HSE12s predicts that a hydrogen dopant on a fluorine site (H$_{F}$) (site 1 of 2) in Cd$_{4}$OF$_{6}$ (space group P4$_{2}$/nmc, tetragonal) (1 in every 24 substituted) has a calculated maximum gap around the Fermi energy of 3.789 eV and a calculated electronic gap between occupied and empty levels of 3.789 eV. HSEsol gives an aluminum dopant on a copper site (Al$_{Cu}$) in CuBC$_{4}$N$_{4}$ (space group P$\bar{4}$3m, cubic) (1 in every 4 substituted) (remark: doubtful: the run may have ended in a false, metastable or unconverged electronic or spin state) a calculated maximum gap around the Fermi energy of 3.476 eV and a calculated electronic gap between occupied and empty levels of 0.000 eV. r2SCAN meta-GGA gives Ag$_{4}$TeSe$_{5}$ (space group I4/m, tetragonal) an average DOS within approximately ±0.4 eV of the Fermi level of 0.482 states/eV per atom. PBEsol+SOC gives CoAl$_{5}$ (space group P$\bar{3}$m1, trigonal) a net magnetization of 0.09 μ_B/atom. HSE06 hybrid DFT predicts that a copper dopant on a gold site (Cu$_{Au}$) (site 3 of 3) in Ca$_{2}$Au$_{4}$Ga$_{3}$Sn (space group C222, orthorhombic) (1 in every 12 substituted) has a ΔE$_{sub}$ of 0.57 eV. SevenNet-0 (machine-learned potential) gives LaScO$_{2}$S (space group Cmcm, orthorhombic) an atomic volume of 17.5 Å^3/atom. r2SCAN meta-GGA predicts that SnGe14Si (space group P3m1) has a formation energy per atom of 0.04 eV/atom. r2SCAN meta-GGA predicts that a germanium dopant on an aluminum site (Ge$_{Al}$) (4-fold site) in PdAl$_{4}$Si (space group R$\bar{3}$m, rhombohedral) (1 in every 16 substituted) has an average DOS within approximately ±0.4 eV of the Fermi level of 0.303 states/eV per atom. r2SCAN meta-GGA predicts that a neutral cadmium interstitial (Cd$_{i}$) in CdSnCl$_{6}$ (space group R$\bar{3}$, rhombohedral) (supercell size: 32 atoms) has a calculated maximum gap around the Fermi energy of 1.313 eV and a calculated electronic gap between occupied and empty levels of 1.133 eV. r2SCAN meta-GGA gives neutral antisite gold on the indium sublattice (Au$_{In}$) in PdAuAgIn (space group P4$_{2}$/mmc, tetragonal) (supercell size: 32 atoms) a mean radial displacement of the defect's first coordination shell (positive outward) of -0.006 angstrom and a maximum displacement of a host atom from its unrelaxed position of 0.051 angstrom. PBEsol+DMFT gives a (10$\bar{1}$0)-oriented surface of Co$_{2}$NiGa$_{3}$ (space group P$\bar{3}$m1, trigonal) (film thickness 7.0 Å) a maximum PM-phase persistent d-shell moment of 0.506 Bohr magnetons, a largest instantaneous d-shell magnetic moment of 1.446 Bohr magnetons and a quasiparticle mass renormalization of 1.609. r2SCAN+SOC gives a neutral gold monovacancy (V$_{Au}$) in Ti$_{2}$Au (space group I4/mmm, tetragonal) (supercell size: 27 atoms) an average DOS within approximately ±0.4 eV of the Fermi level of 0.696 states/eV per atom. DFT (PBEsol) gives neutral antisite aluminum on the nickel sublattice (Al$_{Ni}$) (next to 3 Al and 9 Ni) in NiAl (space group P$\bar{3}$m1, trigonal) (supercell size: 54 atoms) an average DOS within approximately ±0.4 eV of the Fermi level of 0.989 states/eV per atom, a spin polarisation in the vicinity of the Fermi level of -17.21 % and a maximum local spin moment of 0.405 Bohr magnetons. DFT (PBEsol) predicts that a thin (110)-oriented layer of AuZn$_{2}$Ga (thickness ~7 Å, Hf replacing the outermost Au atoms) has a calculated energy gap of 0.00 eV. HSE06+D3(BJ) gives a 2D slab of NbS$_{2}$ (space group R3m, rhombohedral) (number of layers: 1) (remark: doubtful: it includes the strain energy of another functional's geometry) a formation energy per atom of -1.04 eV/atom. HSE06 hybrid DFT predicts that Al$_{5}$GaNP$_{3}$As$_{2}$ (space group Pm, monoclinic) (remark: doubtful: it includes the strain energy of another functional's geometry) has a ΔH$_{mix}$ relative to Ga$_{6}$NP$_{3}$As$_{2}$ (Pm) and Al$_{6}$NP$_{3}$As$_{2}$ (Pm) of 16.38 meV atom⁻¹. DFT (PBEsol) gives a gallium dopant on an indium site (Ga$_{In}$) (site 1 of 2) in Pd$_{12}$In$_{3}$Sn (space group P4/mmm, tetragonal) (1 in every 6 substituted) an average DOS within approximately ±0.4 eV of the Fermi level of 0.719 states/eV per atom. r2SCAN meta-GGA gives a sodium dopant on a titanium site (Na$_{Ti}$) in B11 TiAg (1 in every 16 substituted) an average DOS within approximately ±0.4 eV of the Fermi level of 0.570 states/eV per atom. HSE06 hybrid DFT gives CaPdAu (space group C2/m, monoclinic) an average DOS within approximately ±0.4 eV of the Fermi level of 0.278 states/eV per atom. DFT-LDA predicts that Hf$_{2}$WAlGa$_{2}$ (space group C2/m, monoclinic) has an average DOS within approximately ±0.4 eV of the Fermi level of 0.583 states/eV per atom. r2SCAN meta-GGA predicts that a neutral scandium monovacancy (V$_{Sc}$) (6-fold site) in CaMgSc$_{4}$O$_{8}$ (space group R3m, rhombohedral) (supercell size: 28 atoms) has a net spin magnetic moment per cell of 3 Bohr magnetons and a maximum local spin moment of 0.751 Bohr magnetons. r2SCAN+SOC predicts that a (100)-oriented surface of CaZrP (space group P4/nmm, tetragonal) (film thickness 6.2 Å) has an average DOS within approximately ±0.2 eV of the Fermi level of 0.843 states/eV per atom. r2SCAN+D3(BJ) gives F substituting for N (3-fold site) in W2N3 (space group P63/mmc) (1 in 24) an average DOS within approximately ±0.4 eV of the Fermi level of 0.307 states/eV per atom. HSE06+D3 gives Mo2SSeTe2 (space group Cm) a calculated smallest direct gap of 1.592 eV.